Calculated properties

Task: estimate the hybrid DFT (HSE06) result for Mo on Zn's site in Zn4SeS3 in P-43m (an ordered alloy, with the pure elements as reservoirs) (remark: a hybrid suits this metal reservoir poorly; not checked against measurements).
Answer: defect formation energy with EF halfway between the VBM and CBM 2.99 eV, thermodynamically stable charge state at EF = E_VBM + Eg/2 1 e, charge-state +2 formation energy (EF at the VB maximum) 0.44 eV, charge-state +1 formation energy (EF at the VB maximum) 1.47 eV, charge-state 0 formation energy (EF at the VB maximum) 3.24 eV and charge-state -1 formation energy (EF at the VB maximum) 5.86 eV

Q: What does rev-vdW-DF2 with HSE06 band edges give for Gd on Sc's site in cubic Sc2O3 in Ia-3 (on the 24d site with 6 O neighbours at a mean 2.12 Å, with the pure elements as reservoirs) (remark: the guest's 4f shell is frozen; not checked against measurements)?
A: The defect formation energy with EF halfway between the VBM and CBM is 0.90 eV and the thermodynamically stable charge state at EF = E_VBM + Eg/2 is 0.00 e.

Task: estimate the r2SCAN with HSE06 band edges result for the Fe interstitial (Fe_i) in polar orthorhombic zirconium oxide (μi = μi(pure element) for every species) (remark: a lower state may be missing; not checked against measurements).
Answer: defect formation energy with EF halfway between the VBM and CBM 2.79 eV and thermodynamically stable charge state at EF = E_VBM + Eg/2 2 e

Q: What does rev-vdW-DF2 with HSE06 band edges give for the H interstitial (H_i) in rhombohedral bismuth triselenide in R-3m, No. 166 (μi = μi(pure element) for every species) (remark: a lower state may be missing; not checked against measurements)?
A: The defect formation energy with EF halfway between the VBM and CBM is 0.43 eV and the thermodynamically stable charge state at EF = E_VBM + Eg/2 is 1 e.

Q: What does r2SCAN with HSE06 band edges give for a Sr dopant on a Ga site (Sr_Ga) in ordered Ga0.125Al0.875N in Cm, No. 8 (ordered alloy, chemical potentials referenced to the elemental phases) (remark: not converged with the cell's size; not checked against measurements)?
A: The defect formation energy with EF halfway between the VBM and CBM is 3.21 eV and the thermodynamically stable charge state at EF = E_VBM + Eg/2 is -1 e.

Task: estimate the rev-vdW-DF2 with HSE06 band edges result for a K dopant on a Si site (K_Si) in hafnium(IV) silicate (HfSiO4) in I41/amd, No. 141 (μi = μi(pure element) for every species) (remark: not converged with the cell's size; not checked against measurements).
Answer: defect formation energy with EF halfway between the VBM and CBM 10.31 eV and thermodynamically stable charge state at EF = E_VBM + Eg/2 -3 e

Task: estimate the hybrid DFT (HSE06) result for a Hf dopant on a Mg site (Hf_Mg) in ordered Mg0.25Zn0.75Se in P-43m, No. 215 (ordered alloy, chemical potentials referenced to the elemental phases) (remark: a hybrid suits this metal reservoir poorly; not checked against measurements).
Answer: defect formation energy with EF halfway between the VBM and CBM 0.95 eV, thermodynamically stable charge state at EF = E_VBM + Eg/2 2 e, charge-state +2 formation energy (EF at the VB maximum) -1.69 eV and charge-state +1 formation energy (EF at the VB maximum) 0.20 eV

Q: What does r2SCAN with HSE06 band edges give for a Rh dopant on an Y site (Rh_Y) in rhombohedral yttrium oxide fluoride in R-3m, No. 166 (μi = μi(pure element) for every species) (remark: not checked against measurements)?
A: The defect formation energy with EF halfway between the VBM and CBM is 9.88 eV and the thermodynamically stable charge state at EF = E_VBM + Eg/2 is -1 e.

Task: estimate the hybrid DFT (HSE06) result for the Co interstitial (Co_i) in α-arsenic(III) telluride (μi = μi(pure element) for every species) (remark: a lower state may be missing; a hybrid suits this metal reservoir poorly; not checked against measurements).
Answer: defect formation energy with EF halfway between the VBM and CBM 0.10 eV, thermodynamically stable charge state at EF = E_VBM + Eg/2 2 e, charge-state +2 formation energy (EF at the VB maximum) -0.63 eV and charge-state -1 formation energy (EF at the VB maximum) 0.79 eV

Task: estimate the rev-vdW-DF2 with HSE06 band edges result for a P dopant on a Ga site (P_Ga) in luzonite Ga0.75Al0.25As (ordered alloy, chemical potentials referenced to the elemental phases) (remark: not checked against measurements).
Answer: defect formation energy with EF halfway between the VBM and CBM 2.36 eV and thermodynamically stable charge state at EF = E_VBM + Eg/2 1 e

Q: What does r2SCAN with HSE06 band edges give for a substitutional gold impurity at the dysprosium site in Dy2 O3 in No. 206 (on the 24d site with 6 O neighbours at a mean 2.28 Å, with the pure elements as reservoirs) (remark: the guest's 4f shell is frozen; not checked against measurements)?
A: The defect formation energy with EF halfway between the VBM and CBM is 10.18 eV and the thermodynamically stable charge state at EF = E_VBM + Eg/2 is 0.00 e.

Task: estimate the rev-vdW-DF2 with HSE06 band edges result for the H interstitial (H_i) in 2H-molybdenum(IV) telluride (μi = μi(pure element) for every species) (remark: not checked against measurements).
Answer: defect formation energy with EF halfway between the VBM and CBM 0.28 eV and thermodynamically stable charge state at EF = E_VBM + Eg/2 1 e

Q: What does hybrid DFT (HSE06) give for the Ni interstitial (Ni_i) in ordered Mg0.5Zn0.5O in Pmc21, No. 26 (ordered alloy, chemical potentials referenced to the elemental phases) (remark: a lower state may be missing; a hybrid suits this metal reservoir poorly; not checked against measurements)?
A: The defect formation energy with EF halfway between the VBM and CBM is 1.32 eV, the thermodynamically stable charge state at EF = E_VBM + Eg/2 is 2 e, the charge-state +2 formation energy (EF at the VB maximum) is -2.55 eV, the charge-state +1 formation energy (EF at the VB maximum) is 0.05 eV and the charge-state 0 formation energy (EF at the VB maximum) is 3.40 eV.

Q: What does hybrid DFT (HSE06) give for Y on Al's site in Ga7AlAs8 in F-43m (an ordered alloy, with the pure elements as reservoirs) (remark: a hybrid suits this metal reservoir poorly; not checked against measurements)?
A: The defect formation energy with EF halfway between the VBM and CBM is 0.07 eV, the thermodynamically stable charge state at EF = E_VBM + Eg/2 is 0.00 e and the charge-state 0 formation energy (EF at the VB maximum) is 0.07 eV.

Task: estimate the hybrid DFT (HSE06) result for Re on Nb's site in ferroelectric LiNbO3 in R3c (with the pure elements as reservoirs) (remark: a hybrid suits this metal reservoir poorly; not checked against measurements).
Answer: defect formation energy with EF halfway between the VBM and CBM 4.03 eV, thermodynamically stable charge state at EF = E_VBM + Eg/2 2 e, charge-state +2 formation energy (EF at the VB maximum) -1.10 eV, charge-state +1 formation energy (EF at the VB maximum) 1.90 eV, charge-state 0 formation energy (EF at the VB maximum) 5.17 eV and charge-state -1 formation energy (EF at the VB maximum) 8.62 eV

Q: What does hybrid DFT (HSE06) give for a Fe dopant on an Al site (Fe_Al) in ordered AlSb0.75As0.25 in P-43m, No. 215 (ordered alloy, chemical potentials referenced to the elemental phases) (remark: a hybrid suits this metal reservoir poorly; not checked against measurements)?
A: The defect formation energy with EF halfway between the VBM and CBM is 1.13 eV, the thermodynamically stable charge state at EF = E_VBM + Eg/2 is -1 e, the charge-state 0 formation energy (EF at the VB maximum) is 1.47 eV and the charge-state -1 formation energy (EF at the VB maximum) is 1.84 eV.